{"compound": "tetragonal Pu₂SOBr₂", "space_group": "P4̄m2", "method": "HSE12s", "max. atomic spin moment ms [Bohr magnetons]": 4.757}